Calculated properties

| crystal | space group | case | theory | remark | result |
|---|---|---|---|---|---|
| reaction Ru(CH2CHCH2)2(cod)* → Ru(CH2CHCH2)(CH2CHCH)(cod)* + H* on Ru(0001) precovered with 7.5 NH per nm² | - | 1.59 nm² cell, cod: 1,5-cyclooctadiene | harmonic transition-state theory on r2SCAN+rVV10//rev-vdW-DF2 | the same calculation in rev-vdW-DF2 missed its lab check on clean surfaces' barriers; the layer has a lower arrangement that the search missed; any barrier to entering the layer is left out; may be too fast, as any rise to the separated fragments isn't counted | decadic logarithm of the reactive sticking coefficient at 300 °C in the absence of blocking by the layer 0.0 |
| Al/Ru-terminated RuAl(110) with adsorbed CN | - | - | optB88-vdW//rev-vdW-DF2 | the same calculation in rev-vdW-DF2 missed its lab check | formation energy w.r.t. CH$_{4}$(g) + NH$_{3}$(g) + H$_{2}$(g) 1.71 eV |
| amorphous In-Zn-O with In:Zn = 1:1 | - | Zn atom (bonded to 4 O; 3.33 Å from the defect) at an O vacancy (charge 0; the missing O was bonded to 1 In and 3 Zn; nearest metals In at 1.5 Å, Zn at 1.9 Å, Zn at 2.2 Å, Zn at 2.9 Å and Zn at 3.3 Å) | LAK on r2SCAN geometries | such values missed their lab check; a learned potential made the glass | ⁶⁷Zn quadrupole coupling C_Q (eQV_zz/h) 17.9 MHz |
| Al(CH$_{3}$)$_{2}$ adsorbed on (111)-oriented, Al/Sc-terminated Al$_{3}$Sc after prior adsorption of 8.6 CH$_{3}$ per nm² | - | surface cell area 1.16 nm² | r2SCAN+rVV10//rev-vdW-DF2 | the same calculation in rev-vdW-DF2 missed its lab check on clean surfaces | formation energy w.r.t. Al(s) + CH$_{4}$(g) + H$_{2}$(g) 1.62 eV; adsorption energy relative to that on the clean surface (positive = destabilized) 1.29 eV |
| rutile SnO2 | P42/mnm | Ga on Sn's site next to Ta on Sn's site, charge +1, spin 1/2, about Cs symmetry, nucleus: Ga with 5 O at 1.94 to 2.16 Å, part of the defect, 2.16 Å from the atom with the most spin | PBEsol on HSE06 geometries | - | ⁶⁹Ga quadrupole coupling constant 19.7 MHz; integrated spin magnetization in the atom's Voronoi volume -0.006 electrons |
| two N atoms substituting for neighbouring Te atoms in the same atomic plane of free-standing monolayer 2H-MoTe$_{2}$ | - | - | r2SCAN+rVV10 with spin–orbit coupling | such values missed their lab check | ε(-1/-2) − E$_{v}$ 1.31 eV; E$_{c}$ − ε(-1/-2) -0.28 eV; ε(-1/-2) vs. vacuum -3.63 eV |
| a free-standing (112) film of 8 cation layers cut from tetragonal (P42/nmc) Hf0.5Zr0.5O2 | - | indexed on a 3.6 × 3.6 × 5.2 Å cell, Hf and Zr in alternate planes, with 5 H2O taken up on each face per 37 Å² cell | r2SCAN+rVV10 | this method missed its lab check; it may have no barrier to the lower form; only metastable | specific surface energy (mean of both faces, relative to the crystal and free H2O at 0 K) -0.87 J m⁻² |
| amorphous In-Ga oxide (In:Ga = 1:1) | - | Ga atom (neighbours O at 1.87, 1.87, 1.95, 1.98 and 2.20 Å; nearest metal Ga at 2.89 Å; 2.14 Å from the defect) at an O vacancy (charge +2; the missing O was bonded to 2 In and 2 Ga; nearest metals Ga at 2.0 Å, Ga at 2.1 Å, In at 2.4 Å, In at 2.5 Å and Ga at 3.2 Å) | r²SCAN | such values missed their lab check; a learned potential made the glass | NQCC C_Q for Ga-71 -24.4 MHz; η (EFG) 0.08 |
| zincblende GaP | F$\bar{4}$3m | H interstitial, charge +1, C3v symmetry, local vibrational mode: the highest of 4, mainly a stretch of P-H | RPBE at r2SCAN's lattice | rough, as the stretch pulls hard on its neighbours | harmonic wavenumber for a supercell of 64 lattice sites with single-k-point sampling 2369 cm-1 |
| clean NiAl(110) | - | ordered monolayer of the amine C10H6F17N (R-NH2 → RNH2*, R = 1H,1H,2H,2H-perfluorodecyl) | BEEF-vdW on rev-vdW-DF2 geometries | not checked against measurements; a small difference, which magnifies errors | differential reaction energy per molecule from 2.47 to 2.89 molecules/nm² (negative = favorable) -1.0 eV; differential reaction energy per molecule from 2.89 to 3.46 molecules/nm² (negative = favorable) -1.4 eV |
| gas-phase dissociative ionization e⁻ + CoCp(CO)(SMe2) → CoCp(SMe2)⁺ + CO + 2 e⁻ | - | - | B2GP-PLYP-D3(BJ)//ωB97X-D3(BJ) | not checked against measurements; a ground state's spin is unsure | reaction threshold energy from thermochemistry at 0 K 8.48 eV |
| P63mc phase of AlN incorporating 3.0×10²¹ Te atoms per cm³ in place of 6.25% of its N atoms | - | periodic dopants in the neutral charge state, lattice vectors of the r2SCAN-relaxed undoped host, spin-orbit effects omitted | LAK on r2SCAN geometries | not checked against measurements; the structure may be peculiar to so small a cell | calculated band-centre energy of the second-lowest majority-spin gap-state band, referenced to the VBM 0.82 eV; calculated E − E$_{V}$ at the bottom of the second-lowest majority-spin in-gap impurity band 0.15 eV; calculated top of the second-lowest majority-spin impurity band in the band gap, measured from the valence-band maximum 1.36 eV; occupation of the second majority-spin in-gap impurity band counted up from the lowest 100 %; Te site projection of the second-lowest spin-majority in-gap defect band 46 %; weight of the second-lowest majority-spin in-gap impurity band on the atoms neighboring Te 12 % |
| m-HfO$_{2}$ | - | C-on-O substitution complexed with a Mg-on-Hf substitution, charge -1, spin 1/2, on the O site with 3 Hf at a mean 2.08 Å, about C1 symmetry, nucleus: Mg with 6 O at 2.10 to 2.30 Å and 1 C at 2.34 Å, part of the defect, 2.34 Å from the atom with the most spin | HSE06 | this charge is never the stable one | ²⁵Mg quadrupolar coupling constant C$_{Q}$ 4.12 MHz; quadrupole asymmetry parameter 0.33; integrated spin magnetization in the atom's Voronoi volume 0.011 electrons; PAW-sphere p spin population of the atom 0.001 electrons; atomic d spin population ρ$_{d}$ (PAW sphere) 0.001 electrons |
| a bilayer of α-In2Se3-type In2S3 (fourfold side up) on α-In2Se3-type In2S3 (fourfold side down) midway between AbBcA BaCcB and AbBcA CbAaC stacking | - | under a vertical pressure of 2 GPa, sites lettered from the bottom, anions in capitals | HSE06-D3(BJ) on r2SCAN+rVV10 geometries | not checked against measurements; a layer's own planes slip at some shifts, so it may keep its form only by symmetry; sensitive to the layer spacing, which this method didn't relax | energy (enthalpy) relative to AbBcA BaCcB stacking 52.87 meV per unit cell |
| amorphous In-Zn-O with In:Zn = 1:3 | - | In atom (bonded to 5 O; 3.63 Å from the defect) at an O vacancy holding two H (charge +2; as one H on metal and a hydroxyl; the missing O was bonded to 3 In and 1 Zn; nearest metals Zn at 1.7 Å, In at 2.0 Å, In at 2.6 Å, In at 3.0 Å and In at 3.6 Å) | r²SCAN | not checked against measurements; a learned potential made the glass; without the cell's charged background, about 0.2 eV higher per unit of positive charge; with the core hole its sign may differ | initial-state ΔBE(In 1s) vs. the In mean in the defect-free film -0.06 eV; In 1s binding energy shift in the initial-state approximation, relative to the same atom without the defect -0.06 eV |
| amorphous mixed oxide of indium, gallium and zinc in the atomic proportions 1:3:6 | - | H atom (neighbours Zn at 1.78 Å (which has 3 O), In at 1.86 Å (4 O); nearest O at 2.70 and 2.70 Å) at an O vacancy holding one H (charge 0; as H on metal; the missing O was bonded to 1 In, 1 Ga and 1 Zn; nearest metals Ga at 2.1 Å, Zn at 2.2 Å, In at 2.2 Å, Zn at 3.3 Å and Zn at 3.5 Å) | LAK on r2SCAN geometries | not checked against measurements; a learned potential made the glass; it may ionize in a larger cell; this form is never the stable one in HSE06 | ¹H a$_{iso}$ 33.5 MHz; principal hyperfine parameter A$_{ii}$ of ¹H (smallest in magnitude) 27.6 MHz; principal ¹H hyperfine coupling constant of intermediate magnitude 28.2 MHz; strongest principal hyperfine coupling to the hydrogen-1 nucleus 44.8 MHz |
| tetragonal O$_{3}$SrTi | I4/mcm | Mg-on-Ti substitution complexed with an O-site vacancy, 0 charge state, O site with O–Ti 1.96 Å ×2 and O–Sr 2.76 Å ×4 | r²SCAN | - | Bader charge on a single O atom at 3.4 Å from the defect centre -1.33 e; mean Bader charge on 2 Ti atoms at 3.9 Å from the defect centre 2.28 e; Bader charge on a single Sr atom at 3.9 Å from the defect centre 1.62 e; Bader charge on a single Ti atom at 4.8 Å from the defect centre 2.29 e; Bader charge on a single O atom at 4.9 Å from the defect centre -1.26 e |
| aqueous oxidation of the Ge-Ge bond of GeH3-GeH3 (a cluster model of germanium) by H2O2 with F⁻ | - | 3 additional explicit water molecules, 1 M preassociated etchant, single-step oxidation | PBE0-D3(BJ)/SMD//B3LYP-D4 | this method missed its lab check; ωB97M-V's barriers for Ge and SiGe are far above those from measured etch rates | ΔG‡ at 25 °C (maximum rise in G from the reactants or any prior minimum) 152.7 kJ mol⁻¹; base-10 logarithm of the per-bond Eyring rate in s⁻¹ at 25 °C and a pre-associated etchant concentration of 1 mol L⁻¹ -14.0 |
| InGaZnO$_{4}$ glass | - | reaction Ga-O + CH3OH → Ga-OCH3 + H-O of one molecule with one Ga-O bond, at one 1.85 Å bond picked as typical, with the attacked Ga bonded to 4 O, and the leaving O to 1 Ga, 1 Zn and 1 In at angles of 112° and 119° to the bond | PBE0-D3(BJ) on r2SCAN+rVV10 geometries | a learned potential made the glass; the molecule falls apart with no barrier; the attacked bond doesn't fully break | calculated cell bandgap at the Γ point after the reaction 3.42 eV |
| O$_{4}$SiZr | I4$_{1}$/amd | La-on-Zr substitution complexed with a H interstitial, charge +1, spin 1/2, about C1 symmetry, nucleus: La with 8 O at 2.29 to 2.58 Å, part of the defect, 2.58 Å from the atom with the most spin | DD-PBE0 on HSE06 geometries | this charge is never the stable one | integrated spin magnetization in the atom's Voronoi volume 0.007 electrons |
| gaseous MoOBr2 | - | name: dibromooxomolybdenum | G0W0@ωB97X-D3(BJ)//ωB97X-D3(BJ) | not checked against measurements | ionization energy of occupied level 7, counted from the highest, degenerate levels grouped 12.3 eV; ionization energy of occupied level 8, counted from the highest, degenerate levels grouped 12.8 eV; ionization energy of occupied level 9, counted from the highest, degenerate levels grouped 13.2 eV; ionization energy of occupied level 10, counted from the highest, degenerate levels grouped 14.5 eV; ionization energy of occupied level 11, counted from the highest, degenerate levels grouped 14.7 eV; ionization energy of occupied level 12, counted from the highest, degenerate levels grouped 14.8 eV |
| alpha-Al$_{2}$O$_{3}$ | R$\bar{3}$c | Hf-on-Al substitution complexed with an Y-on-Al substitution, most favourable atomic arrangement for each defect charge | r²SCAN | not checked against measurements | ε(+1/0) − E$_{v}$ 5.65 eV; pressure coefficient of the energy separation from the VBM up to the (+1/0) level 13 meV/GPa; linear pressure coefficient of E$_{CBM}$ − ε(+1/0) 37 meV/GPa |
| wet-chemical Ge-Si bond oxidation in SiGe (Ge(OH)$_{3}$-SiH$_{3}$ cluster) by aqueous H$_{2}$O$_{2}$ containing NH$_{3}$ | - | nonconcerted oxidation, 3 additional explicit H₂O, 1 M preformed etchant complex | r2SCAN-D4/SMD//B3LYP-D4 | this method missed its lab check; the change with temperature is unreliable; ωB97M-V's barriers for Ge and SiGe are far above those from measured etch rates | base-10 logarithm of the per-bond Eyring rate in s⁻¹ at 80 °C and a pre-associated etchant concentration of 1 mol L⁻¹ 6.3 |
| amorphous mixed oxide of indium, gallium and zinc in the atomic proportions 1:4:1 | - | Ga atom (bonded to 5 O; to 6 O without the defect; 2.43 Å from the defect) at an O vacancy (charge +2; the missing O was bonded to 3 Ga; nearest metals Ga at 2.4 Å, Ga at 2.7 Å, Ga at 2.9 Å, Ga at 3.3 Å and Ga at 3.5 Å) | LAK on r2SCAN geometries | such values missed their lab check; a learned potential made the glass | NQCC C_Q for Ga-71 18.9 MHz |